First-principles data

When a tellurium-on-copper substitution in tetragonal CuO [P42/mmc] (1 in 16) is calculated with r2SCAN, the DOS near E_F (about ±0.4 eV) is 0.589 states/eV per atom. When a neutral Sn vacancy (site 1 of 3) in Rh6BSn4 [P63/mmc] (44-atom cell, from the pure elements) is calculated with r2SCAN, the formation energy E_f is 3.54 eV. We ran PBEsol on the (100) surface of Fe5Ga [C2/m] (3.4 Å film) and found that its vacuum work function is 4.08 eV. We ran PBEsol on Sc2Te3 [C2/m] and found that its bulk modulus K is 40 GPa.